Computed values

At the r²SCAN level, the F_O defect in amorphous InGaZnO4 (O site whose first shell was Ga (1.86, 1.90 Å), Zn (2.06 Å) and In (2.29 Å), electron chemical potential at the CBM, atomic chemical potentials set by ½F2 and ½O2) (remark: a learned potential made the glass; not checked against measurements; one site in one model) shows a formation energy of the defect in the +1 charge state of -0.67 eV. At the harmonic transition-state theory on RPBE//rev-vdW-DF2 level, the dissociation of adsorbed MoO2Br2 into adsorbed MoOBr2 and O on Si-precovered Mo(110) (10.7 Si atoms per nm²) (slab cell with a surface area of 1.12 nm²) (remark: an adsorbed state may be short-lived; the barrier may be far too high, as the path may not begin at the reactant's lowest pose; only an estimate, as no saddle converged; may be too fast, as any rise to the separated fragments isn't counted) shows a lg(k_fwd/s⁻¹) at 200 °C of 4.5, a lg(k_fwd/s⁻¹) at 300 °C of 5.8 and a lg(k_fwd/s⁻¹) at 400 °C of 6.8.